First-principles data

Task: estimate the rev-vdW-DF2 result for La8Al2Ge in C2/m (remark: doubtful: it includes the strain energy of another functional's geometry).
Answer: E_form -0.29 eV/atom

Q: What does PET-OMat-S (machine-learned potential) give for monoclinic AgAu7CuSn2 in Cm, no. 8?
A: The E_form is -0.06 eV/atom.

Task: estimate the PBEsol result for orthorhombic Ni6TiSi2Ge2 in Amm2, no. 38.
Answer: E_form -0.56 eV/atom

Task: estimate the PBEsol result for PdCoSb4 in P21/c.
Answer: E_form -0.25 eV/atom